Simulation summary

[HSE06] monoclinic BeLi2GeO4 (space group P21/c, #14): calculated E_g (direct) = 6.50 eV
[r²SCAN] tetragonal Fe2PbSrO5 (space group P4/mmm, #123): calculated E_g (direct) = 1.65 eV
[HSEsol] cubic TlCsCl2 (space group Fm-3m, #225): calculated E_g (direct) = 5.07 eV, calculated E_gap with SO coupling = 4.45 eV, density ρ = 5.57 g/cc, energy above the convex hull of competing phases = 36 meV/atom
[r2SCAN+D4] (SO2)(SF3)(SO3F) (space group P1): calculated E_g (direct) = 3.54 eV
[HSE06] RbBa2Ta3O10 (space group P4/mmm): calculated E_g (direct) = 3.84 eV
[HSE06] Rb2Te5 (space group C2/m): calculated E_g (direct) = 1.09 eV
[HSE06] monoclinic Hg3O2I (space group C2/m, #12): calculated E_g (direct) = 1.80 eV
[HSE06] monoclinic FeSbO4 (space group P21/c, #14): calculated E_g (direct) = 3.52 eV
[HSE06] monoclinic AlK3O3 (space group C2/m, #12): calculated E_g (direct) = 4.62 eV
[HSE06] Cs2Cu2TiSe4 (space group P42/mcm): calculated E_g (direct) = 2.69 eV
[r2SCAN+U] tetragonal Tc2MoBa3O9 (space group P4/mmm, #123): calculated E_g (direct) = 0.79 eV
[HSE06] YAgTe2 (space group P-421m): calculated E_g (direct) = 1.48 eV